Calculated properties

crystal  functional  minimum adsorbate–surface C–Ru distance [angstrom]  minimum adsorbate–surface O–Ru distance [angstrom]  carbon–hydrogen bond length in the adsorbate [angstrom]  longest C-C bond length in the adsorbate [angstrom]  carbon–oxygen bond length in the adsorbate [angstrom]  oxygen–hydrogen bond length in the adsorbate [angstrom]
CH3C(CH)OH adsorbed on Ru(10-15)  rev-vdW-DF2  2.02  2.23  1.10  1.50  1.45  0.98